AM05 gives triclinic NbTa$_8$Zr in #2 (remark: doubtful: it includes the strain energy of another functional's geometry) a mixing energy relative to Ta$_4$Nb and Ta$_4$Zr in the I4/m structure of 12.63 meV per atom.